Crystal & Space group & expt. & Method & Effective mass of electrons [m0] \\
\hline
C15H19ClN2Pd & P-1 & - & r²SCAN+rVV10 & 17.00 \\
MgAu(SeO3)2 & C2/m & - & DFT (r2SCAN) & 3.40 \\
fluorite CdF2 & Fm-3m & electron mass = 0.4 m_e & DFT (r2SCAN) & 0.41 \\
trigonal Mo$_2$ScCsO$_8$ & P$\bar{3}$m1 & - & DFT (r2SCAN) & 1.40 \\
tetragonal HgZnSe$_4$C$_4$N$_4$ & I$\bar{4}$ & - & DFT (r2SCAN) & 1.70 \\
Ba3Ag2S4 & C2/m & - & r²SCAN+rVV10 & 0.39 \\
trigonal Ag$_2$KCs$_3$H$_6$ & P$\bar{3}$m1 & - & r²SCAN+rVV10 & 2.00 \\
trigonal Sr$_2$RaS$_3$ & P$\bar{3}$m1 & - & r²SCAN+rVV10 & 0.45 \\
trigonal SnCa$_2$Se$_3$ & P$\bar{3}$m1 & - & r²SCAN+rVV10 & 0.31 \\
trigonal AcGaP$_2$O$_8$ & P$\bar{3}$ & - & DFT (r2SCAN) & 0.46 \\
monoclinic C$_8$H$_{18}$S$_2$Te & C2/c & - & r²SCAN+rVV10 & 1.90 \\
cubic CuYCs$_2$Br$_6$ & Fm$\bar{3}$m & - & r²SCAN+rVV10 & 0.52 \\